DFT results

r²SCAN+rVV10 gives the (001) surface of AuSbTe in C2/c (ending in Sb over Au) a surface energy γ of 0.71 J/m². r²SCAN with HSE06 band edges predicts that interstitial H in LiC2O2 in C2/m has an emission FWHM at room temperature for electron capture in charge state 0 of 0.81 eV.